compound & space group & system & method & result \\
\hline
calcium copper tin oxide (CaCu2SnO4) & C2/m & - & HSE06 & calculated energy band gap 2.0 eV \\
W-Mo-Tc compound WMoTc2 & Fm-3m & - & r²SCAN & cell volume per atom 15 A^3/atom \\
calcium vanadium oxide (CaV2O6) & C2/m & temperature: 300 & Boltzmann equation in PET-MAD, on a structure that the potential relaxed and DFT didn't & relative coherence contribution to the lattice thermal conductivity at room temperature (BTE, machine-learned potential) 15.68 %; fraction of the scattering of heat-carrying phonons arising from four-phonon (4ph) processes at room temperature in a Boltzmann transport calculation with a machine learning interatomic potential (MLIP) 24.3 %; κ-weighted median phonon MFP (MLIP, BTE, 300 K) 2.9 nm; κ_lat (a axis, 300 K, MLIP-BTE) 1.63 W/(m K); lattice thermal conductivity κb at room temperature from BTE calculations with an ML potential 4.68 W/(m K); c-axis phonon thermal conductivity κph at room temperature (Boltzmann transport equation, MLFF) 2.65 W/(m K) \\
zirconium aluminum carbide (Zr10Al9C16) & P63mc & - & r²SCAN & formation energy -0.7 eV atom⁻¹ \\